Simulation summary

TiTaMo4 (No. 216) / DFT-PBEsol / density of states within about 0.4 eV of the Fermi level: 0.816 states/eV per atom